Simulation summary

With r2SCAN, we obtain for the complex formed by a substitutional nitrogen impurity at the sulfur site and a substitutional niobium impurity at the tungsten site (N_S–Nb_W) in tungstenite (tungsten disulfide) (space group #194) (2H polytype, at the measured lattice, charge 0) (remark: such values missed their lab check, which had only other elements) an initial-state S 2p binding-energy shift from the perfect crystal (mean over 2 atoms 4.0 Å from the defect's centre) of -0.14 eV and an initial-state W 4f binding-energy shift from the perfect crystal (one atom 4.1 Å from the defect's centre) of -0.11 eV.